{"compound": "OCHNCHO* → OCHNCO* + H* on Cu(111)", "method": "harmonic transition-state theory on RPBE//rev-vdW-DF2", "log10 of the forward rate constant in s⁻¹ (200 °C)": -1.2, "log10 of the forward rate constant in s⁻¹ (300 °C)": 1.4, "log10 of the forward rate constant in s⁻¹ (400 °C)": 3.2, "log10 of the backward rate constant in s⁻¹ (300 °C, per site at unit coverages)": 8.7}